ordered Mg0.25Cd0.25Hg0.5Te0.375Se0.625 (I4mm) was studied in LAK (remark: doubtful: it includes the strain energy of another functional's geometry), where its energy of mixing from MgCdHg2Te4 and MgCdHg2Se4 in the P4mm structure equals 45.85 meV/atom.